(100)-oriented tetragonal CeOsSi3 surface [I4mm], film thickness 8.3 Å / HSE06 / vacuum work function 4.31 eV
BaRh2Zn2 [I4/mmm], (100) surface, 11.2 Å film / LDA / vacuum work function 3.89 eV